{"compound": "amorphous-phase InGaZnO4", "system": "O atom (bonded to 3 In and 1 Ga at 2.02 to 2.29 Å), defect-free, quenched sample 4", "method": "HSE06 on r²SCAN geometries", "remark": "such values missed their lab check; a learned potential made the glass", "¹⁷O NMR quadrupolar coupling parameter C_Q [MHz]": -1.52}
{"compound": "amorphous In-Ga-Zn oxide (In:Ga:Zn = 3:2:1)", "system": "O atom (bonded to 2 In and 1 Ga; 2.65 Å from the defect) at interstitial H (charge +1; as a hydroxyl; nearest metals In at 2.4 Å, In at 2.6 Å, Ga at 2.6 Å, Ga at 2.6 Å and Zn at 2.7 Å)", "method": "DFT (r2SCAN)", "remark": "such values missed their lab check; a learned potential made the glass", "¹⁷O NMR quadrupolar coupling parameter C_Q [MHz]": 5.42, "electric field gradient asymmetry parameter": 0.18}